Computed values

Crystal; Space group; Case; Functional; Substitution energy E_sub [eV]
TaGe2; P3212; In substituting for Ge, 1 in 18; HSE; 0.86
InB2P2As; #156; Se(As), 1 out of 4; r²SCAN; 1.27